Si3Ge in the P-4m2 structure with 1.56% substitution of Ge by Al (1.9×10²⁰ cm⁻³), neutral dopants arranged periodically in an ordered alloy, cell fixed to the undoped r2SCAN cell | r²SCAN (remark: not checked against measurements) | mean linear strain ε_lin if the fixed-cell constraint were released: 0.020 % | strain along the c axis if the cell were allowed to relax: 0.037 % | strain ⊥ c expected on cell optimisation: 0.011 % | lattice strain Δa/a_0 normalised by the number of dopant atoms per unit volume: 1.05 Å^3 | theoretical band gap change due to dopant-induced lattice strain alone: 0.000 eV
InAs (F-43m) with S on 3.12% of the As sites (5.6×10²⁰ cm⁻³), periodic array of neutral dopants, at the undoped r2SCAN+rVV10 lattice | r²SCAN (remark: not checked against measurements; rough, as the carriers share unlike valleys) | mean linear strain ε_lin if the fixed-cell constraint were released: 0.099 % | lattice strain Δa/a_0 normalised by the number of dopant atoms per unit volume: 1.79 Å^3 | theoretical band gap change due to dopant-induced lattice strain alone: -0.016 eV